{"formula": "SrCdCr2O8", "sg": "I-4m2", "xc": "r²SCAN", "remark": "doubtful", "average electron effective mass [m₀]": 4.44}
{"formula": "IrBaSiO6", "sg": "P312", "case": "+4.5% [0001]/[11-20] shear strain", "xc": "r²SCAN", "calculated Eg [eV]": 0.0}
{"formula": "Zr7Te", "sg": "Fm-3m", "xc": "AM05", "remark": "doubtful: it includes the strain energy of another functional's geometry", "enthalpy of formation [eV atom⁻¹]": -0.2}
{"formula": "C5N4", "sg": "R3c", "case": "+3% (11-20) biaxial strain, out-of-plane dimension fixed", "xc": "r2SCAN+D3(BJ)", "remark": "doubtful", "hole eff. mass (directional harmonic avg.) [m₀]": 2.953}